First-principles data

| Compound | Symmetry | Case | Functional | Remark | Result | measured |
|---|---|---|---|---|---|---|
| LiLa2RuO6 | C2/m, No. 12 | - | DFT-LDA | not the ground state | calculated bandgap energy 0.0 eV | - |
| MgBeSe2 | Cm | - | r²SCAN | - | calculated smallest direct gap 3.532 eV | - |
| Li4TeS3 | P1, No. 1 | - | GGA-PBEsol | - | K0 31 GPa | - |
| Sn4Se3S | Cm, No. 8 | - | GGA-PBEsol | without LO-TO splitting | top zone-centre optical mode 265 1/cm | - |
| Hf3FeRh2 | P4/mmm, No. 123 | - | SevenNet-0 (machine-learned potential) | doubtful: it relaxed to a cell whose proportions differ from the given one's by over 8%; without LO-TO splitting | top zone-centre optical mode 157 1/cm | - |
| Ga3AlBAs5 | Imm2 | - | PET-MAD-S 1.6 (machine-learned potential) | - | heat of formation -0.3 eV atom⁻¹ | - |
| Zr2Sn3S4Se6 | P3m1, No. 156 | - | optB86b-vdW | - | average volume per atom 25 Å³/atom | - |
| GdGa3O6 | R3 | +1.2% uniaxial strain along [0001] | r²SCAN | without LO-TO splitting | top zone-centre optical mode 689 1/cm | - |
| silver aluminium sulfide (AgAlS2) | P3m1, No. 156 | - | DD-RSH-CAM | - | calculated smallest direct gap 3.048 eV | AgAlS2 (chalcopyrite, I-42d): band gap 3.13 eV |
| Cu2ZnGeTe4 | I-4, No. 82 | +1% equibiaxial strain in (110), other strain components zero | r²SCAN | without LO-TO splitting | top zone-centre optical mode 209 1/cm | - |
| Ga5P4As | I-4m2, No. 119 | - | PET-OMAD-S+D3(BJ) (machine-learned potential) | - | Hill shear modulus 44.29 GPa; VRH Young's modulus 112.5 GPa; C11 149.5 GPa; C12 33.19 GPa; C13 61.82 GPa; C33 120.4 GPa | - |
| Ba2CaNbO6 | C2/m, No. 12 | - | r²SCAN | - | lowest ω_opt(Γ) (< 0 if imaginary) 32.12 1/cm | - |
| Si7C | Amm2, No. 38 | applied [100]–[001] shear of +2.25% | Tersoff (force field) | - | E_strain 2.045 meV per atom; shear component of the stress tensor 1.715 GPa | - |
| B4CO4 | I-4, No. 82 | - | GGA-PBEsol | - | static εr 7 | - |
| LaYAuZn | F-43m, No. 216 | - | SOGGA | - | lowest ω_opt(Γ) (< 0 if imaginary) 61.69 1/cm | - |
| Pt2Cu5Ni | I4/mmm, No. 139 | (100) biaxial strain, ε = +2% | HSEsol | - | calculated bandgap energy 0.0 eV | - |
| Ti2ZnGe3 | Amm2, No. 38 | - | HSE | - | lowest ω_opt(Γ) (< 0 if imaginary) 88.69 1/cm | - |
| SrAg2Te2 | P-3m1, No. 164 | - | MS2 | - | average volume per atom 28 Å³/atom | - |
| SrAgSi3 | Fmm2, No. 42 | - | HISS | - | density of states N(E) averaged over approximately EF ± 0.4 eV 0.182 states/eV per atom | - |
| TiCuAl2 | R3m, No. 160 | - | HSE | doubtful | mean carrier speed at the Fermi energy 4.592 10⁵ m/s | - |
| Ag3AuTe2 | R32, No. 155 | - | r²SCAN | - | heat of formation 0.0 eV atom⁻¹ | - |
| AlSnTe3 | P-31m, No. 162 | (0001) biaxial strain, ε = +1% | RS-DDH | - | calculated smallest direct gap 1.134 eV | - |
| germanium ditelluride (GeTe2) | Pbcn, No. 60 | - | GGA-PBEsol | - | average volume per atom 29 Å³/atom | - |
| Hf2CN4 | P-3m1, No. 164 | - | SevenNet-0 (machine-learned potential) | - | C44 12.66 GPa; Poisson's ratio from the Hill-averaged bulk and shear moduli 0.406; polycrystalline P-wave velocity 4.968 km s⁻¹; shear sound speed (polycrystalline) 1.974 km s⁻¹; elastic Debye temperature θD 288.7 K | - |